Simulation summary

BEEF-vdW run on LiSc2BiO6 (R3, No. 146) finished: theoretical E_g = 1.94 eV
PBEsol+DMFT run on Ru3Ga (Pm-3m, No. 221) finished: theoretical E_g = 0.00 eV